When type III KGdP$_4$O$_{12}$ is calculated with r2SCAN, the bulk over shear modulus is 1.38, the longitudinal sound speed is 5.43 km/s, the transverse sound speed is 3.30 km/s, the mean sound speed is 3.64 km/s, the Debye temperature is 457 K and the minimum lattice thermal conductivity is 1.2 W/(m K). When BaLa2Ti3O10 (space group Cmcm) is calculated with r2SCAN, the bulk over shear modulus is 1.99, the longitudinal sound speed is 6.43 km/s, the transverse sound speed is 3.53 km/s, the mean sound speed is 3.93 km/s, the Debye temperature is 494 K and the minimum lattice thermal conductivity is 1.3 W/(m K). We ran r2SCAN on V$_5$Ru$_6$Si (space group P2/m) (remark: metallic, and in good metals electrons carry most of the heat) and found that its bulk over shear modulus is 2.45, its longitudinal sound speed is 6.65 km/s, its transverse sound speed is 3.42 km/s, its mean sound speed is 3.83 km/s, its Debye temperature is 482 K and its minimum lattice thermal conductivity is 1.3 W/(m K). When RbNa2Cu3As2 (space group R-3m) is calculated with r2SCAN, the bulk over shear modulus is 1.53, the longitudinal sound speed is 3.48 km/s, the transverse sound speed is 2.06 km/s, the mean sound speed is 2.28 km/s, the Debye temperature is 244 K and the minimum lattice thermal conductivity is 0.54 W/(m K).